DFT results

Within PBE+U, Sr3CaMn4O12 (C2) is found to have a volume of 11 Å³/atom.